First-principles data

* Zn2CdTe3 [C222_1], Ga_Zn center (site 2 of 2), site fraction 1/8: LDA substitution energy 0.95 eV
* Sn3Cu4AgNi4 [Cm], Al_Sn center (next to 2 Ag, 6 Cu and 4 Ni), site fraction 1/9: r2SCAN substitution energy -0.95 eV
* Ga3In4As7 [Cm], Pb_In center (site 3 of 4), site fraction 1/12: PBEsol (remark: doubtful) substitution energy 1.01 eV
* Sc3S4 [P-1], Te_S center (5-fold site), site fraction 1/16: r²SCAN+D3(BJ) (remark: doubtful: it includes the strain energy of another functional's geometry) substitution energy 2.15 eV
* InBi2Sb3Te9 [P3m1], Ge_Bi center (site 1 of 2), site fraction 1/6: SevenNet-0+D3(BJ) (machine-learned potential) substitution energy 0.32 eV
* rock-salt InN [Fm-3m], Te substituting for In, 1 in 16: vdW-DF2 substitution energy 1.86 eV
* VNb2Ta3C6 [P3m1], Ti_Ta center (site 2 of 3), site fraction 1/12: HSE06 (remark: doubtful: the cells may differ in a second way, such as a distortion that only some of them made, so their differences needn't come from the stated change) substitution energy -0.97 eV
* RhCs4O4 [I4/m], F_O center, site fraction 1/16: LDA (remark: not the ground state; doubtful: it includes the strain energy of another functional's geometry) substitution energy -1.75 eV
* ordered ZnS0.2Se0.8 [I-4], I_Se center, site fraction 1/16: PET-OMAD-S (machine-learned potential) substitution energy 0.81 eV
* Ba2CuO3 [Immm], H substituting for O (next to 2 Cu), 1 in 15: HSE06 (remark: doubtful: the cells may differ in a second way, such as a distortion that only some of them made, so their differences needn't come from the stated change) substitution energy 1.58 eV
* ZnPd2Ti [I4/mmm], vanadium substituting for Ti, site fraction 1/8: r2SCAN substitution energy 0.86 eV
* CuAl2-type In2Ag, Ni_In center, site fraction 1/16: MACE-MPA-0 (machine-learned potential) substitution energy 0.50 eV
* SnGeSi10 [P3m1], Mg substituting for Sn, 1 in 4: GAM (remark: doubtful) substitution energy 1.63 eV
* PtTiNb2S8 [P3m1], W substituting for Nb (site 2 of 2), 1 in 8: vdW-DF (remark: doubtful: it includes the strain energy of another functional's geometry) substitution energy 1.80 eV
* NiAs-type SnPt, Zn_Sn center, site fraction 1/24: PBEsol substitution energy 0.66 eV
* Ir3V [Pm-3m], Mg_V center, site fraction 1/8: PBEsol substitution energy 0.92 eV
* FeRbS2O8 [P-3], N_O center (4-fold site), site fraction 1/24: r2SCAN (remark: not the ground state) substitution energy 5.44 eV
* InZnLa [P6_3mc], Ag_In center, site fraction 1/8: r2SCAN substitution energy 1.16 eV
* D019 Ir3W, Ag_Ir center, site fraction 1/18: PET-MAD-S 1.6 (machine-learned potential) substitution energy 2.20 eV
* AgPt3Sc4 [R-3m], W_Sc center (8-fold site), site fraction 1/16: PET-OMat-S (machine-learned potential) substitution energy 3.13 eV
* KBaSb [P63/mmc], Ca substituting for Ba, 1 in 12: MACE-MPA-0 (machine-learned potential) substitution energy 0.34 eV
* AlTi4SiC2 [P-6m2], Hf_Ti center (site 1 of 2), site fraction 1/16: PBEsol substitution energy 0.25 eV
* HfZr4Zn3 [P4/mmm], Ti substituting for Zr (next to 4 Hf, 4 Zn and 4 Zr), 1 in 16: PBEsol (remark: doubtful: it relaxed to a cell whose proportions differ from the given one's by over 8%) substitution energy 0.13 eV
* Zn4Mg2S3Se3 [Pm], Br_Se center (site 3 of 3), site fraction 1/6: optB88-vdW substitution energy 1.14 eV